| compound | space group | case | theory | remark | maximum site-projected spin moment [μB] | experimental value |
|---|---|---|---|---|---|---|
| β-copper(II) orthovanadate | - | - | SOGGA11 | not the ground state; doubtful: the moment doesn't fit the electron count, so bands are partly filled on this k-mesh | 0.601 | - |
| NiPtF2(11-20) | R-3m, rhombohedral | 7.0 Å film | r²SCAN | - | 1.735 | - |
| dipotassium hexabromoosmate(001) | C2/m, monoclinic | 17.8 Å film | r²SCAN | - | 1.405 | - |
| MnMg3O4 | Cmmm, orthorhombic | - | N12 | - | 4.331 | - |
| inverse trirutile WCr2O6 | P4_2/mnm, tetragonal | - | r²SCAN | not the ground state | 2.540 | ordered moment = 2.14 μB (for Cr, 4.2 K) |
| Bi2RuNaO6 | P2_1/c, monoclinic | - | r²SCAN | not the ground state | 1.714 | - |
| CuHf6Te2 | - | film with its surfaces parallel to the (10-10) planes, about 13 Å thick (on the ordered crystal's own axes), with Ti for the outermost Hf | HISS | - | 1.516 | - |
| Mn2PbCl6(10-11) | P-31m, trigonal | 12.4 Å film | HSE12s | - | 4.648 | - |